Simulation summary

- Ag2ZnSi2 (space group C2/m, no. 12): DFT-PBEsol density of states within about 0.4 eV of the Fermi level 0.326 states/eV per atom
- β-NbPt3, Al-for-Pt substitution (AlPt) (site 3 of 4), 1 in 24: DFT-r2SCAN density of states within about 0.4 eV of the Fermi level 0.475 states/eV per atom
- Ce4Rh12Si (space group Im-3m, no. 229), neutral Rh antisite on the Ce site (RhCe), 34-atom cell: DFT-r2SCAN density of states within about 0.4 eV of the Fermi level 1.048 states/eV per atom
- niobium monoxide (space group Pm-3m, no. 221), Cu-for-Nb substitution (CuNb), 1 in 12: DFT (LDA) density of states within about 0.4 eV of the Fermi level 0.435 states/eV per atom
- ScTi3Fe8 (space group R3m, no. 160), Mn-for-Fe substitution (MnFe) (site 1 of 4), 1 in 24: DFT-PBEsol (remark: doubtful) density of states within about 0.4 eV of the Fermi level 1.075 states/eV per atom, spin polarisation near the Fermi level -9.24 %, net spin moment of the cell 29.69 μB, largest spin moment on one atom 1.634 μB
- CaCu4Si3 (space group P4/mmm), neutral Ca vacancy, 32-atom cell: DFT-r2SCAN density of states within about 0.4 eV of the Fermi level 0.382 states/eV per atom
- ZrAu2 (space group I4/mmm, no. 139), Pd-for-Au substitution (PdAu), 1 in 18: DFT-PBEsol density of states within about 0.4 eV of the Fermi level 0.478 states/eV per atom
- Ta16V2N9 (space group Cm, no. 8), far pair: r2SCAN+SOC density of states within about 0.4 eV of the Fermi level 0.390 states/eV per atom, interaction energy of the pair (negative for attraction) -0.043 eV
- YCo2In (space group Pmma), Al substituting for In, 1 in 8: vdW-DF2 density of states within about 0.4 eV of the Fermi level 1.239 states/eV per atom, spin polarisation near the Fermi level -47.82 %, net spin moment of the cell 18.03 μB, largest spin moment on one atom 1.380 μB
- MnP-type tungsten phosphide, Br-for-P substitution (BrP), 1 in 16: r2SCAN-L density of states within about 0.4 eV of the Fermi level 0.528 states/eV per atom
- La2CuSi (space group R3m, no. 160), neutral Si self-interstitial (Si_i), 32-atom cell: DFT-PBEsol density of states within about 0.4 eV of the Fermi level 0.665 states/eV per atom
- In5GaS8 (space group I-4), neutral In interstitial, 28-atom cell: rev-vdW-DF2 density of states within about 0.4 eV of the Fermi level 0.248 states/eV per atom
- InB4P3Sb2 (space group Cm, no. 8): r2SCAN+rVV10 density of states within about 0.4 eV of the Fermi level 0.076 states/eV per atom
- GeSi4C (space group Imm2): rev-vdW-DF2 density of states within about 0.4 eV of the Fermi level 0.032 states/eV per atom
- triiron silicide (space group Fm-3m, no. 225), Au-for-Si substitution (AuSi), 1 in 8: DFT-HSE06 (remark: doubtful: the run may have ended in a false, metastable or unconverged electronic or spin state) density of states within about 0.4 eV of the Fermi level 0.461 states/eV per atom, spin polarisation near the Fermi level -50.65 %, net spin moment of the cell 64.11 μB, largest spin moment on one atom 2.897 μB
- SrAu6Ga4 (space group P-6m2, no. 187): HSE12 density of states within about 0.4 eV of the Fermi level 0.277 states/eV per atom